Relaxed structures from a DFT study of the etch step (*O)3Si(CH3) + HF(g) + H2O(g) → (*O)3SiF + CH4(g) + H2O(g) (HF replacing CH3, with H2O as the proton's relay) on α-cristobalite SiO2(101) with 4.9 single silanols per nm²

They can include metastable forms, forms that only their symmetry keeps from distorting, and reference structures, such as a clean host or a free molecule. Many lattices were held, and may come from another functional. Learned potentials proposed many of the starting structures, and made any amorphous part.

A slab (1 F, 15 H, 63 O and 32 Si atoms), relaxed in r2SCAN+rVV10 with the first 40 atoms held:
111
Lattice="12.8567 0 0 -2.0524 12.6918 0 0 0 25" pbc="T T F"
H 7.08 2.814 6
H 3.353 5.987 6
H -0.375 9.16 6
H 8.755 12.333 6
H 1.73 0.184 6.474
H 10.859 3.357 6.474
H 7.132 6.53 6.474
H 3.405 9.703 6.474
O 5.86 1.102 7.332
O 2.133 4.275 7.332
O 11.262 7.448 7.332
O 7.535 10.621 7.332
Si 6.589 2.542 7.355
Si 2.862 5.715 7.355
Si -0.866 8.888 7.355
Si 8.264 12.061 7.355
Si 2.254 0.295 7.843
O 9.267 0.518 7.774
Si 11.383 3.467 7.843
O 5.539 3.691 7.774
Si 7.656 6.64 7.843
O 1.812 6.864 7.774
Si 3.929 9.813 7.843
O 10.941 10.037 7.774
O 0 2.816 7.898
O 9.129 5.989 7.898
O 5.402 9.162 7.898
O 1.675 12.335 7.898
Si 5.232 0.017 8.345
O 2.383 1.84 8.29
Si 1.505 3.19 8.345
O 11.512 5.013 8.29
Si 10.634 6.363 8.345
O 7.785 8.186 8.29
Si 6.907 9.536 8.345
O 4.058 11.358 8.29
O 7.806 2.577 8.414
O 4.078 5.75 8.414
O 0.351 8.923 8.414
O 9.481 12.096 8.414
Si 9.107 1.722 8.845
Si 5.38 4.893 8.85
O 10.41 2.675 8.866
O 6.681 5.849 8.866
Si 1.65 8.065 8.859
O 2.955 9.02 8.867
Si 10.776 11.238 8.851
O -0.772 12.188 8.868
O 5.261 0.627 9.841
O 1.549 3.818 9.831
O 10.676 7.018 9.816
O 6.907 10.167 9.832
O 8.915 1.149 10.342
O 5.203 4.296 10.342
O 10.526 10.68 10.345
O 1.449 7.5 10.359
O 0.137 2.101 11.225
O 9.217 5.336 11.194
Si 4.615 0.378 11.294
Si 0.893 3.533 11.272
Si 10.006 6.751 11.252
O 5.478 8.529 11.307
Si 6.28 9.932 11.3
O 1.779 11.657 11.307
O 3.588 1.586 11.621
O -0.147 4.717 11.619
O 8.985 7.947 11.602
O 5.284 11.155 11.665
Si 9.441 1.377 11.854
Si 5.706 4.527 11.865
Si 1.934 7.669 11.901
Si 11.068 10.824 11.863
O -0.321 10.176 11.962
O 10.897 0.72 12.064
O 7.176 3.907 12.113
O 3.41 7.05 12.093
O 9.586 2.941 12.226
O 5.81 6.091 12.225
Si 8.722 4.302 12.344
O 2.027 9.22 12.34
O -1.639 12.381 12.302
O 5.776 0.421 12.423
Si 12.44 1.073 12.354
O 2.049 3.54 12.41
O 11.169 6.738 12.376
Si 4.943 7.448 12.4
O 7.467 9.95 12.395
Si 1.184 10.593 12.388
Si 3.407 2.731 12.749
Si -0.381 5.86 12.747
O 8.385 0.642 12.829
O 4.663 3.74 12.829
O 0.899 6.84 12.834
Si 8.765 9.06 12.762
O 10.05 10.042 12.845
Si 5.087 12.318 12.763
O -0.25 1.788 13.814
O 8.943 4.997 13.803
O 5.073 8.029 13.901
O 1.275 11.204 13.883
H 1.187 12.153 14.016
H 9.852 4.969 14.141
O 3.193 1.976 14.186
O -0.755 5.141 14.162
H 5.952 8.242 14.237
O 8.428 8.334 14.175
F 4.939 11.689 14.197
H 0.572 1.61 14.285
H -0.422 4.246 14.295
H 8.707 7.416 14.281
H 3.779 2.221 14.906

A slab (1 C, 1 F, 21 H, 64 O and 32 Si atoms), relaxed in r2SCAN+rVV10 with the first 40 atoms held:
119
Lattice="12.8567 0 0 -2.0524 12.6918 0 0 0 25" pbc="T T F"
H 7.08 2.814 6
H 3.353 5.987 6
H -0.375 9.16 6
H 8.755 12.333 6
H 1.73 0.184 6.474
H 10.859 3.357 6.474
H 7.132 6.53 6.474
H 3.405 9.703 6.474
O 5.86 1.102 7.332
O 2.133 4.275 7.332
O 11.262 7.448 7.332
O 7.535 10.621 7.332
Si 6.589 2.542 7.355
Si 2.862 5.715 7.355
Si -0.866 8.888 7.355
Si 8.264 12.061 7.355
Si 2.254 0.295 7.843
O 9.267 0.518 7.774
Si 11.383 3.467 7.843
O 5.539 3.691 7.774
Si 7.656 6.64 7.843
O 1.812 6.864 7.774
Si 3.929 9.813 7.843
O 10.941 10.037 7.774
O 0 2.816 7.898
O 9.129 5.989 7.898
O 5.402 9.162 7.898
O 1.675 12.335 7.898
Si 5.232 0.017 8.345
O 2.383 1.84 8.29
Si 1.505 3.19 8.345
O 11.512 5.013 8.29
Si 10.634 6.363 8.345
O 7.785 8.186 8.29
Si 6.907 9.536 8.345
O 4.058 11.358 8.29
O 7.806 2.577 8.414
O 4.078 5.75 8.414
O 0.351 8.923 8.414
O 9.481 12.096 8.414
Si 5.373 4.889 8.848
Si 1.651 8.069 8.848
Si 9.107 1.721 8.851
O 10.408 2.678 8.864
O 6.679 5.843 8.869
O 2.959 9.017 8.868
Si 10.777 11.238 8.852
O -0.772 12.188 8.866
O 5.294 0.649 9.824
O 1.544 3.837 9.822
O 10.68 6.978 9.838
O 6.911 10.161 9.835
O 5.134 4.291 10.329
O 10.543 10.67 10.346
O 8.931 1.158 10.353
O 1.449 7.512 10.354
O 0.141 2.135 11.229
O 1.801 11.657 11.22
Si 4.645 0.377 11.272
Si 0.91 3.56 11.275
O 9.215 5.349 11.284
Si 10.047 6.739 11.299
O 5.561 8.486 11.336
Si 6.305 9.93 11.311
O 3.603 1.573 11.584
O -0.113 4.757 11.636
O 9.047 7.958 11.636
O 5.278 11.111 11.688
Si 5.666 4.45 11.847
Si 9.431 1.358 11.88
Si 1.959 7.716 11.873
Si 11.095 10.849 11.859
O 7.144 3.817 11.981
O -0.29 10.2 11.971
O 10.908 0.745 12.094
O 3.427 7.071 12.077
O 5.801 6.014 12.24
O 9.543 2.922 12.294
Si 8.653 4.267 12.343
O 2.075 9.262 12.321
Si 1.221 10.643 12.344
O -1.625 12.409 12.264
O 5.792 0.402 12.407
Si 12.456 1.1 12.362
O 2.082 3.572 12.389
O 11.213 6.72 12.421
Si 4.978 7.393 12.371
O 7.504 9.963 12.395
O 8.392 0.591 12.838
Si 3.379 2.672 12.75
O 4.658 3.667 12.843
Si -0.308 5.878 12.791
Si 8.808 9.087 12.772
Si 5.073 12.259 12.837
O 0.945 6.916 12.856
O 10.089 10.069 12.859
O -0.212 1.799 13.824
O 8.765 4.999 13.798
O 1.349 11.418 13.758
O 5.072 7.946 13.909
H 3.304 0.989 14.215
H 0.689 1.79 14.18
O 3.04 1.919 14.151
O 8.442 8.379 14.193
H -0.564 4.252 14.295
O -0.419 5.205 14.256
H 5.954 8.101 14.273
H 8.873 7.538 14.382
H 4.092 10.777 14.52
C 4.883 11.532 14.507
H 8.659 4.457 14.584
H 1.441 10.865 14.569
H 2.053 7.136 14.702
H 5.817 11.059 14.826
H 3.497 7.705 14.869
H 4.624 12.299 15.241
O 2.623 7.64 15.3
H 2.076 8.944 15.603
F 1.708 9.846 15.808

A slab (1 C, 1 F, 21 H, 64 O and 32 Si atoms), relaxed in r2SCAN+rVV10 with the first 40 atoms held:
119
Lattice="12.8567 0 0 -2.0524 12.6918 0 0 0 25" pbc="T T F"
H 7.08 2.814 6
H 3.353 5.987 6
H -0.375 9.16 6
H 8.755 12.333 6
H 1.73 0.184 6.474
H 10.859 3.357 6.474
H 7.132 6.53 6.474
H 3.405 9.703 6.474
O 5.86 1.102 7.332
O 2.133 4.275 7.332
O 11.262 7.448 7.332
O 7.535 10.621 7.332
Si 6.589 2.542 7.355
Si 2.862 5.715 7.355
Si -0.866 8.888 7.355
Si 8.264 12.061 7.355
Si 2.254 0.295 7.843
O 9.267 0.518 7.774
Si 11.383 3.467 7.843
O 5.539 3.691 7.774
Si 7.656 6.64 7.843
O 1.812 6.864 7.774
Si 3.929 9.813 7.843
O 10.941 10.037 7.774
O 0 2.816 7.898
O 9.129 5.989 7.898
O 5.402 9.162 7.898
O 1.675 12.335 7.898
Si 5.232 0.017 8.345
O 2.383 1.84 8.29
Si 1.505 3.19 8.345
O 11.512 5.013 8.29
Si 10.634 6.363 8.345
O 7.785 8.186 8.29
Si 6.907 9.536 8.345
O 4.058 11.358 8.29
O 7.806 2.577 8.414
O 4.078 5.75 8.414
O 0.351 8.923 8.414
O 9.481 12.096 8.414
Si 9.105 1.72 8.848
Si 5.381 4.89 8.848
O 10.41 2.674 8.865
O 6.678 5.852 8.866
Si 1.653 8.069 8.85
O 2.957 9.021 8.868
Si 10.776 11.238 8.851
O -0.773 12.189 8.867
O 5.256 0.644 9.833
O 1.518 3.826 9.829
O 10.685 7.022 9.814
O 6.905 10.155 9.837
O 8.905 1.137 10.335
O 5.209 4.283 10.335
O 10.537 10.663 10.341
O 1.481 7.501 10.358
O 9.262 5.318 11.194
Si 4.643 0.39 11.302
O 0.212 2.119 11.334
Si 0.921 3.571 11.305
Si 10.024 6.744 11.253
O 5.472 8.535 11.336
Si 6.28 9.946 11.308
O 1.795 11.67 11.293
O 8.984 7.926 11.602
O 3.601 1.578 11.657
O -0.125 4.745 11.675
O 5.29 11.158 11.676
Si 9.456 1.343 11.844
Si 5.739 4.493 11.851
Si 1.949 7.701 11.892
Si 11.083 10.815 11.857
O 10.921 0.685 11.993
O -0.299 10.168 11.957
O 7.218 3.899 12.078
O 9.62 2.91 12.208
O 5.821 6.068 12.198
O 3.413 7.044 12.165
Si 8.765 4.271 12.333
O 2.068 9.247 12.326
O -1.621 12.366 12.292
O 5.81 0.43 12.413
Si 12.44 1.051 12.388
O 2.138 3.659 12.376
O 11.183 6.758 12.38
Si 4.977 7.425 12.399
O 7.475 9.939 12.398
Si 1.201 10.613 12.372
O 8.419 0.617 12.837
Si 3.424 2.741 12.761
O 4.72 3.706 12.826
Si -0.366 5.901 12.789
O 0.933 6.875 12.845
Si 8.776 9.049 12.753
O 10.07 10.017 12.837
Si 5.096 12.293 12.839
O 8.979 4.956 13.798
H 3 5.907 13.781
O 12.465 1.664 13.889
O 5.117 7.942 13.937
O 1.309 11.208 13.874
H 1.124 12.14 14.034
O 3.133 1.994 14.179
H 9.868 4.871 14.174
O -0.724 5.282 14.24
O 8.418 8.327 14.169
H 0.46 1.862 14.29
H 8.784 7.447 14.317
H 6.015 8.118 14.25
H 4.066 10.852 14.522
C 4.9 11.558 14.505
H -0.067 4.735 14.701
O 3.153 5.592 14.687
H 5.811 11.03 14.804
H 2.781 2.555 14.884
H 2.135 4.711 15.181
H 3.531 6.342 15.162
H 4.701 12.337 15.245
F 1.48 3.995 15.412

A slab (1 C, 1 F, 21 H, 64 O and 32 Si atoms), relaxed in r2SCAN+rVV10 with the first 40 atoms held:
119
Lattice="12.8567 0 0 -2.0524 12.6918 0 0 0 25" pbc="T T F"
H 7.08 2.814 6
H 3.353 5.987 6
H -0.375 9.16 6
H 8.755 12.333 6
H 1.73 0.184 6.474
H 10.859 3.357 6.474
H 7.132 6.53 6.474
H 3.405 9.703 6.474
O 5.86 1.102 7.332
O 2.133 4.275 7.332
O 11.262 7.448 7.332
O 7.535 10.621 7.332
Si 6.589 2.542 7.355
Si 2.862 5.715 7.355
Si -0.866 8.888 7.355
Si 8.264 12.061 7.355
Si 2.254 0.295 7.843
O 9.267 0.518 7.774
Si 11.383 3.467 7.843
O 5.539 3.691 7.774
Si 7.656 6.64 7.843
O 1.812 6.864 7.774
Si 3.929 9.813 7.843
O 10.941 10.037 7.774
O 0 2.816 7.898
O 9.129 5.989 7.898
O 5.402 9.162 7.898
O 1.675 12.335 7.898
Si 5.232 0.017 8.345
O 2.383 1.84 8.29
Si 1.505 3.19 8.345
O 11.512 5.013 8.29
Si 10.634 6.363 8.345
O 7.785 8.186 8.29
Si 6.907 9.536 8.345
O 4.058 11.358 8.29
O 7.806 2.577 8.414
O 4.078 5.75 8.414
O 0.351 8.923 8.414
O 9.481 12.096 8.414
Si 1.651 8.07 8.846
Si 9.107 1.72 8.85
O 10.408 2.677 8.864
Si 5.378 4.889 8.851
O 6.679 5.849 8.867
O 2.958 9.017 8.869
Si 10.776 11.236 8.851
O -0.774 12.188 8.866
O 5.289 0.648 9.825
O 1.507 3.824 9.834
O 10.685 7.014 9.818
O 6.914 10.172 9.83
O 8.924 1.143 10.344
O 5.182 4.296 10.341
O 10.544 10.642 10.334
O 1.456 7.507 10.354
O 9.259 5.327 11.22
O 1.774 11.692 11.241
Si 4.64 0.401 11.278
O 0.159 2.14 11.324
Si 0.914 3.568 11.314
Si 10.034 6.746 11.263
O 5.536 8.52 11.321
Si 6.3 9.954 11.303
O 3.62 1.615 11.587
O 8.999 7.932 11.613
O -0.11 4.766 11.696
O 5.285 11.142 11.681
Si 11.093 10.817 11.848
Si 9.449 1.346 11.863
Si 5.707 4.485 11.862
Si 1.972 7.736 11.865
O -0.289 10.17 11.967
O 10.91 0.695 12.058
O 7.192 3.886 12.05
O 3.433 7.085 12.099
O 9.597 2.915 12.236
O 5.82 6.057 12.228
O -1.622 12.374 12.239
Si 8.731 4.269 12.333
O 2.093 9.284 12.297
Si 1.211 10.65 12.344
O 5.789 0.417 12.411
Si 12.446 1.056 12.397
O 2.116 3.62 12.394
O 11.209 6.77 12.378
Si 4.986 7.424 12.369
O 7.499 9.966 12.39
O 8.394 0.617 12.835
Si 3.409 2.715 12.757
O 4.691 3.706 12.848
Si -0.322 5.936 12.785
Si 8.789 9.064 12.754
O 10.087 10.023 12.842
Si 5.078 12.285 12.836
O 0.955 6.946 12.866
O 8.91 4.959 13.805
O 1.333 11.396 13.774
O 12.555 1.638 13.902
O 5.102 7.985 13.904
H 3.335 1.042 14.237
O 3.083 1.973 14.164
O -0.558 5.253 14.242
H 5.993 8.137 14.25
O 8.417 8.338 14.167
H 0.579 1.822 14.251
H 9.726 4.73 14.265
H 8.736 7.435 14.286
H 2.185 7.142 14.547
H 4.091 10.804 14.512
C 4.891 11.549 14.503
H 1.352 10.824 14.572
H 5.821 11.064 14.814
H 3.572 7.743 14.892
H -0.339 5.75 15.033
O 2.669 7.608 15.244
H 4.645 12.316 15.242
H 1.983 8.858 15.565
F 1.48 9.686 15.776
